Simulation summary

compound, space group, system, theory, net p spin on the atom (in its PAW sphere) [electrons]
quartz (SiO2), P3221, "silicon–oxygen divacancy, charge -1, spin 1/2, about C1 symmetry, nucleus: O with 1 Si at 1.59 Å, with the most spin", HSE06 hybrid DFT, 0.404
monoclinic HfO2, P21/c, "Cu at the Hf position, charge -2, spin 1/2, about C1 symmetry, nucleus: O with 1 Cu at 2.11 Å and 3 Hf at 2.12 to 2.22 Å, 2.11 Å from the atom with the most spin", HSE06 hybrid DFT, 0.054